Calculated properties

| crystal | space group | case | functional | remark | result | experiment |
|---|---|---|---|---|---|---|
| Ti-Zr-Al compound TiZr<sub>2</sub>Al | R-3m | - | revPBE | - | electronic density of states near the Fermi level (within about 0.4 eV) 0.973 states/eV per atom; largest on-site spin moment 0.971 μB | - |
| Al<sub>2</sub>Ga<sub>3</sub>N<sub>2</sub>As<sub>3</sub> | R3m | - | PBE | - | D<sub>calc</sub> 4.749 g/cm3; mean NN distance 2.175 angstrom; lattice parameter along the a axis 3.688 angstrom; lattice constant c 45.93 angstrom; average of the 4 shortest interatomic distances from the N site 2.121 angstrom | - |
| cesium silver magnesium selenide CsAgMgSe<sub>2</sub> | P-4m2 | - | HSE06@PBE | - | calculated E<sub>g</sub> (direct) 1.430 eV | - |
| SrAl2ZrO6 | I-42m | - | AM05 | - | m<sub>h</sub>* (harmonic average over directions) 0.987 m0 | - |
| Mn-Pd compound MnPd | P-6m2 | - | RPBE | not the ground state | magnetization M 2.20 μB per atom | - |
| Ti-V-Mo compound TiV<sub>4</sub>Mo | F-43m | -0.8% uniaxial deformation along [001] | PBEsol | - | D<sub>calc</sub> 6.859 g/cm3; mean NN distance 2.592 angstrom; shortest bond length from V to its first coordination sphere 2.454 angstrom; longest V bond length in the first coordination shell 2.475 angstrom; average transverse strain 0.335 % | - |
| thenardite (Na2SO4) | Fddd | - | PBE+D3 | doubtful: it includes the strain energy of another functional's geometry | enthalpy of formation -1.83 eV/atom | formation enthalpy -1384.5 kJ/mol (298 K) |
| β-HgS | - | - | r2SCAN+D3(BJ) | - | total energy with respect to the P63mc structure (form 1) -1.77 meV atom⁻¹ | - |
| ScIn2AlO6 | R3 | - | WC | - | enthalpy of formation -2.57 eV/atom | - |
| 1T-TiSe<sub>2</sub> | - | biaxially strained by -1.5% in the (0001) plane | PBE+D3(BJ) | - | frequency of the lowest Γ-point optical mode (negative values denote imaginary frequencies) 140.6 cm-1 | - |
| Sb<sub>2</sub>SSeI<sub>2</sub> | - | two-dimensional crystal, both in-plane lattice constants changed by -1.5% | PBEsol+D3(BJ) | doubtful | m<sub>h</sub>* (harmonic average over directions) 2.351 m0 | - |
| VMo2CrN4 | P-3m1 | - | PBE | - | electronic density of states near the Fermi level (within about 0.2 eV) 0.496 states/eV per atom | - |